Calculated properties

- SiO2(101) (α-cristobalite, 4.9 single silanols/nm²), band of the Si-O stretch of O bonded to Mg and Si (the lower in wavenumber of 2 such; one mode per cell) at the reacting site before the step Mg-O-H* + HfCl4 → Mg-O-HfCl3* + HCl (earlier: MgCp2 binds at O-H and loses Cp as CpH, then H2O replaces the grafted group's Cp with OH, releasing CpH), cell area 1.6 nm²: rev-vdW-DF2 (remark: not checked against measurements; other bonds also changed, which the equation doesn't show) absolute IR intensity A per cell (E-field perpendicular to the surface) 52 km/mol